Calculated properties

BST50 (Fm-3m) | PET-MAD-S 1.6 (machine-learned potential) (remark: doubtful: the cell and its end members may not have kept one structure) | alloy formation enthalpy from the I4/mcm parent compounds SrTiO3 and BaTiO3: 7.996 meV per atom